DFT results

SrRuTeO₆ [P312, no. 149], 10 GPa by GGA-PBEsol (remark: without LO-TO splitting) → highest Γ-point phonon frequency 703 1/cm